When HI adsorbed on Si-terminated TaSi2(10-12) precovered with 6.5 I per nm² (in-plane cell area 1.53 nm²) is calculated with rev-vdW-DF2 (remark: the surface itself rearranges; an adsorbed state may be short-lived; the search may have missed a lower arrangement of the layer), the I–H bond distance in the adsorbate is 1.64 Å.